Simulation summary

PET-OMat-S (machine-learned potential) predicts that TaCoPtZn in I-4m2 has an elastic stiffness coefficient c44 of 91.07 GPa and a Poisson's ratio ν_H in the Hill approximation of 0.369.
PET-OMat-S (machine-learned potential) gives HfPd6In in P4/mmm an elastic stiffness coefficient c44 of 82.32 GPa, a Poisson's ratio ν_H in the Hill approximation of 0.320, a longitudinal acoustic velocity (polycrystalline average) of 4.483 km/s, a transverse elastic wave velocity in the polycrystal of 2.306 km/s and a Debye temperature Θ_D from the average sound velocity of 303.3 K.